First-principles data

Sr2CrTaO6 in P4/mbm by HSE06 (remark: not the ground state) → largest spin moment on one atom 2.782 μB, median energy of the optical transitions 9.781 eV
Rb$_3$RuH$_6$ in Fm$\bar{3}$m, cubic, external pressure of 3 GPa by HSE06 → largest spin moment on one atom 0.534 μB
Ag$_2$CoSiTe$_4$ in I$\bar{4}$2m, tetragonal, biaxial ε$_∥$ = +2.4%, (001) plane by HSE06 → largest spin moment on one atom 2.522 μB
MnNiSe$_2$O$_8$ in P$\bar{3}$m1, trigonal by PBEsol+U (remark: not the ground state) → largest spin moment on one atom 4.725 μB
CrTe$_3$Se$_8$ in P$\bar{3}$m1, trigonal by HSE06 → largest spin moment on one atom 3.062 μB
TiMnO$_4$ in P2$_1$/c, monoclinic by PBEsol → largest spin moment on one atom 2.263 μB
C$_8$H$_{12}$Cl$_4$N$_4$O$_2$V$_2$ in P$\bar{1}$, triclinic, external pressure of 1 GPa by optB88-vdW+U → largest spin moment on one atom 1.016 μB
Cu$_2$MnSn in Fm$\bar{3}$m, cubic, parallel spin alignment by TM → largest spin moment on one atom 3.656 μB; vs lab value: Cu2MnSn (Heusler, Fm-3m): ordered moment 4.1 μB (for Mn)
RbMgCrCl$_6$ in P312, trigonal, constrained to the RbMgCrBr$_6$ lattice by LDA → largest spin moment on one atom 2.728 μB
Cr$_2$ZrS$_4$ in C2/m, monoclinic, ferromagnetic (010) planes stacked antiferromagnetically by HSE06 → largest spin moment on one atom 3.388 μB
Gd2WO6 in I-42m by HSE06 → largest spin moment on one atom 6.846 μB
Cr$_3$GaHfSe$_8$ in R3m, rhombohedral, parallel spin alignment by r²SCAN → largest spin moment on one atom 2.891 μB
Rb$_3$ErV$_2$O$_8$ in P$\bar{3}$m1, trigonal by TM (remark: not the ground state) → largest spin moment on one atom 2.935 μB
ordered Hf$_{0.8}$Zr$_{0.2}$Mn in P4/mmm, tetragonal, ferromagnetic (110) planes stacked antiferromagnetically by PBEsol → largest spin moment on one atom 0.001 μB
monoclinic PtSe₄V in C2/m, no. 12, using the MnPtSe₄ cell parameters by HSE06 → largest spin moment on one atom 1.812 μB
Ru$_2$FeAl in Fm$\bar{3}$m, cubic, parallel spin alignment by LDA → largest spin moment on one atom 2.394 μB